Compound	Symmetry	Functional	Result
BaZn3Ga	I4mm, tetragonal	LDA	calculated band gap 0.00 eV
In6P4SbAs	Cm	PET-MAD-S 1.6+D3(BJ) (machine-learned potential)	volume per atom 27.2 A^3/atom
ZrTi2O	Cmmm, orthorhombic	HSE06	frequency of the lowest Γ-point optical mode (negative values denote imaginary frequencies) 171.1 cm-1
Cu2CdSiSe2Te2	Fmm2, orthorhombic	r2SCAN	harmonic average of the effective mass of holes over crystal directions 0.276 mₑ